| formula | symmetry | system | method | remark | highest optical phonon frequency at Γ [cm⁻¹] |
|---|---|---|---|---|---|
| monoclinic C₇H₅IO₂ | P2₁ | at 3 GPa | rVV10 | without LO-TO splitting | 3154 |